Calculated properties

## tetragonal ScCoC₂(100) slab (P4/nmm, no. 129), 5.0 Å film
HISS results
density of states within about 0.2 eV of the Fermi level: 0.192 states/eV per atom

## monoclinic ordered LaIn₀.₅Ga₀.₅O₃ (C2/m, no. 12)
HSE06 results
density: 7.181 g/cm³
mean distance to the nearest neighbour: 2.078 Å
lattice constant a: 9.783 Å
lattice constant b: 5.632 Å
lattice constant c: 5.679 Å
β of the conventional cell: 124.4 °

## triclinic ZrS₂Br₂ (P-1, no. 2), two-dimensional (2D) nanosheet, 4 layers
r2SCAN+D3(BJ) results
mean electron mass: 3.33 m_e

## trigonal Ba₂MgF₆(10-10) slab (P-3m1, no. 164), 19.9 Å film
HSE06 results
surface energy: 0.60 J/m2

## cubic Fr₂ScInCl₆ (Fm-3m, no. 225)
GGA-PBEsol results
volume: 32.4 Å³/atom

## monoclinic ordered Cd₀.₆Zn₀.₄Te₀.₂Se₀.₈ (Cm, no. 8)
r²SCAN results
remark: doubtful
hole mass (harmonic mean over directions): 0.276 m_e

## MgIrZn2 (I4/mmm), (100) surface, 3.8 Å film
HISS+SOC results
remark: doubtful
density of states within about 0.2 eV of the Fermi level: 0.470 states/eV per atom

## Pt2SSe3 (P21/m), sheet, 1 layer
LDA results
electron affinity: 4.59 eV

## orthorhombic ditantalum silicide (Pnma, no. 62), Co incorporated on the Ta sublattice (10-fold site), 1 in 16
PBEsol+SOC results
density of states within about 0.4 eV of the Fermi level: 0.486 states/eV per atom
net spin moment of the cell: 1.207 μB
largest spin moment on one atom: 0.877 μB
largest orbital moment on one atom, in size: 0.079 μB

## hexagonal MoVSe₂Te₂ (P-6m2, no. 187), Ga incorporated on the vanadium sublattice, 1 in 4
r2SCAN+D3(BJ) results
remark: doubtful
net spin moment of the cell: 3.369 μB

## monoclinic Y₄N₂S₂Se (C2/m, no. 12)
mBEEF results
remark: doubtful: it includes the strain energy of another functional's geometry
energy of formation: -2.17 eV/atom

## orthorhombic Ti₂AlO₅(001) slab (Cmcm, no. 63), 19.3 Å film
optPBE-vdW results
calculated band gap: 0.00 eV

## rhombohedral Sc₂AsS(11-20) slab (R-3m, no. 166), 13.1 Å film
LDA results
density of states within about 0.2 eV of the Fermi level: 0.534 states/eV per atom

## tetragonal BaPdSn₃ (I4mm, no. 107), neutral Pd self-interstitial, 25-atom cell, from the pure elements
GGA-PBEsol results
defect formation energy: -0.12 eV

## tetragonal Sc₃CoZn₂ (P4/mmm, no. 123), neutral Sc-site vacancy (next to 4 Co, 6 Sc and 4 Zn), 24-atom cell
HSE06 results
remark: doubtful
net spin moment of the cell: 2.068 μB

## cubic TiAuCu₂ (Fm-3m, no. 225)
OFR2 results
remark: doubtful: the cell and its end members may not have kept one structure
energy of mixing from AuCu and TiCu in the P4/mmm structure: -151.7 meV/atom